Computed values

crystal, system, theory, remark, quadrupole coupling C_Q of ⁶⁷Zn [MHz]
amorphous 2:1:1 indium-gallium-zinc oxide, "Zn atom (bonded to 4 O; 2.82 Å from the defect) at an O vacancy (charge +2; the missing O was bonded to 3 In; nearest metals In at 2.2 Å, In at 2.5 Å, Ga at 2.7 Å, Zn at 2.7 Å and Zn at 2.8 Å)", HSE06 on r2SCAN geometries, such values missed their lab check; a learned potential made the glass; includes a lasting rearrangement of the glass, 25.7
amorphous indium zinc oxide with an atomic In:Zn ratio of 1:3, "Zn atom (bonded to 4 O; 3.31 Å from the defect) at an O vacancy holding one H (charge -1; as H on metal; the missing O was bonded to 3 In and 1 Zn; nearest metals In at 1.7 Å, Zn at 2.0 Å, Zn at 2.2 Å, Zn at 2.7 Å and Zn at 3.0 Å)", HSE06 on r2SCAN geometries, "such values missed their lab check; a learned potential made the glass; it may ionize in a larger cell; metals trap two of the electrons, and in HSE06 such forms are almost never as stable as charge +1", 16.2